With HSE06+D3, we obtain for a free-standing 2D crystal of monoclinic CuC4N2H4Cl2 (C2/m) (1L) an electron affinity (EA) of 3.85 eV.
Calculations on tetragonal BaZnTiSe4(1 0 0) surface (P4/nbm) (film 12.2 angstroms in thickness) with HSE06 yield an electron affinity (EA) of 3.74 eV.
With r2SCAN, we obtain for monoclinic MgY2F8(0 1 0) surface (C2/m) (film 10.5 angstroms in thickness) an electron affinity (EA) of 1.71 eV.
With r2SCAN+D3(BJ)-ATM, we obtain for tetragonal VNbO4(0 0 1) surface (I41/a) (film 5.1 angstroms in thickness) an electron affinity (EA) of 4.82 eV.
With HISS, we obtain for tetragonal EuCrO4(1 1 0) surface (I41/amd) (film 5.2 angstroms in thickness) an electron affinity (EA) of 4.98 eV.
With PBEsol, we obtain for the (100) surface of Ba2YTaO6 (I4/m) (5.9 Å film) an electron affinity (EA) of 1.44 eV.
With r2SCAN, we obtain for the point defect Pb_Sc in a sheet of Sc2Se3 (1 in every 14 substituted) (remark: doubtful) an electron affinity (EA) of 6.18 eV.
Calculations on trigonal SrNiTeO6(11-20) surface (P312) (film 5.0 angstroms in thickness) with LDA+U+SOC yield an electron affinity (EA) of 7.07 eV.
Calculations on rhombohedral RbCaCl3(11-20) surface (R3c) (film 11.3 angstroms in thickness) with HSE06 yield an electron affinity (EA) of 1.88 eV.
Calculations on monoclinic TiMnO4(0 0 1) surface (P2/c) (film 4.9 angstroms in thickness) with PBEsol (remark: not the ground state) yield an electron affinity (EA) of 5.79 eV.
Calculations on trigonal MgPb2S2Se(11-20) surface (P3m1) (film 4.1 angstroms in thickness) with PBEsol yield an electron affinity (EA) of 2.89 eV.
Calculations on trigonal Li2ZrF6(10-11) surface (P-31m) (film 9.5 angstroms in thickness) with HSE06 yield an electron affinity (EA) of 2.74 eV.